{"compound": "bare RuAl(110)", "system": "surface Ru atom (bonded to 6 Al and 4 Ru, and to F of the adsorbate; level with the adsorbate-free surface's top heavy atom) beside reacted CF (split into C (on Al and Ru) and F (on Al and Ru)), coverage 1.00 per nm²", "method": "RPBE ΔSCF on r2SCAN+rVV10 geometries", "remark": "its lab check passed, but had no case like this; other products may be lower", "Ru 3d5/2 core-level shift with respect to the substrate line [eV]": -0.16}